Crystal	Symmetry	Method	Result
Cs5U2S4ICl8	Immm	r2SCAN+rVV10	mean Bader charge (Cs) 0.86 e; mean Bader charge (U) 2.23 e; mean Bader charge (S) -0.53 e; mean Bader charge (I) -0.78 e; mean Bader charge (Cl) -0.73 e
LiScNiSn	F-43m	DFT (r2SCAN)	mean electron effective mass 0.98 m_e
calcium titanium trioxide (CaTiO3)	R-3	DFT (r2SCAN)	mean electron effective mass 4.00 m_e
CrPd6Te	P4/mmm	DFT (r2SCAN)	formation energy -0.17 eV/atom
LaAcSn6	P4/mmm	DFT (r2SCAN)	states at Fermi level with spin-orbit coupling 0.66 per eV per atom
Ba3TeS2	P-3m1	GW (G0W0@r2SCAN)	calculated least direct gap 3.37 eV; quasiparticle weight at valence top 0.78; quasiparticle weight at conduction bottom 0.81; calculated band gap with spin-orbit coupling 2.79 eV; calculated least direct gap with spin-orbit coupling 3.27 eV
Ba5Nb5O14	P2/m	DFT (r2SCAN)	elastic constant (C11) 306 GPa; elastic constant (C12) 97.8 GPa; elastic constant (C13) 103 GPa; elastic constant (C22) 349 GPa; elastic constant (C23) 85.1 GPa; elastic constant (C33) 238 GPa
BaPt2ZnSn	I-4m2	DFT (r2SCAN)	plasma frequency 5.12 eV; rms Fermi velocity 6.76 ×10⁵ m/s; resistivity times mean free path 13.0 ×10⁻¹⁶ Ω m²; lowest plasma frequency 3.98 eV; highest plasma frequency 5.61 eV; resistivity times mean free path along best axis 10.7 ×10⁻¹⁶ Ω m²
ordered Hf0.5Zr0.5In	Cmmm	DFT (r2SCAN)	mean Bader charge (Hf) 0.79 e; mean Bader charge (Zr) 0.88 e; mean Bader charge (In) -0.83 e
C2H4N5NaO6	C2/c	r2SCAN+rVV10 shifted to the HSE06 gap	refractive index at 589 nm (nearly perpendicular to the ab plane) 1.42; refractive index at 589 nm (along b) 1.88; refractive index at 589 nm (at 5° from a) 1.91
Y3Sc3RuBi2	P-62m	r2SCAN+rVV10	states at the Fermi level per eV per atom of its element (Y 4d) 0.96; states at the Fermi level per eV per atom of its element (Sc 3d) 0.85; states at the Fermi level per eV per atom of its element (Ru 4d) 0.66; states at the Fermi level per eV per atom of its element (Bi 6s) 0.007; states at the Fermi level per eV per atom of its element (Bi 6p) 0.10
SnSbO2Br	Cmcm	DFT (r2SCAN)	electron density of states mass 0.36 m_e; effective density of conduction states at 300 K 5.5e+18 per cm³; distance to the next conduction band 0.18 eV; hole mass 0.92 m_e; hole density of states mass 2.8 m_e; effective density of valence states at 300 K 1.2e+20 per cm³